DFT results

## a hole in rutile SnO2 at strains of −2% and +3%
Our DFT code (PBEsol+U) results
EST: 0.895 eV
hopping barrier: 0.475 eV
vertical trap depth: 2.37 eV

## hole in zircon-type HfSiO₄ under strains of 0% and −2%
VASP (tuned hybrid, single points) results
EST: 0.429 eV
hopping barrier: 0.288 eV
vertical trap depth: 2.01 eV